compound  case  theory  remark  mean length of the stretching bonds [Å]  Cartesian force constant between the bond's two atoms (along the bond) [eV/Å²]  share of the named motion in the band [%]
amorphous SiO2 surface model (OH coverage = 4.1 nm⁻²)  band of the N-C stretch of CH3 bonded to N (mixed with the N-C stretch of CH2 bonded to C and N; the highest in wavenumber of 3 such; one mode per cell) at the reacting site after the step O-H* + Hf(NEtMe)4 → O-Hf(NEtMe)3* + HNEtMe, cell covering 1.5 square nanometres  r²SCAN+rVV10  one small patch, and a learned potential made the glass; the product may have lower forms  1.446  21.0  41